Compound  Space group  Method  Result
Y2Hf2O7 pyrochlore  -  DFT (r2SCAN)  smallest principal value of the conduction-band effective mass tensor 0.72 m_e; m*e along the heaviest axis 0.72 m_e; interband spacing to the next-higher band at the electron band edge 1.75 eV; minimum interband spacing to the next-higher band over near-edge electron states 1.59 eV; energy separation between the CBM and the opposite-spin conduction band edge 0.00 eV; smallest principal effective mass of holes 1.38 m_e
Ca6RuO8  Fm-3m  DFT (r2SCAN)  compression modulus 113 GPa